DFT results

low-density amorphous InGaZnO$_{4}$ (4.75 g/cm³), Ga atom (bonded to 4 O; 2.68 Å from the defect) at interstitial H (charge +1; as a hydroxyl; nearest metals Ga at 2.5 Å, Ga at 2.7 Å, In at 2.8 Å, Ga at 3.3 Å and Ga at 3.9 Å) by LAK on r²SCAN geometries (remark: such values missed their lab check; a learned potential made the glass; includes a lasting rearrangement of the glass) → ⁷¹Ga QCC (C_Q) -26.6 MHz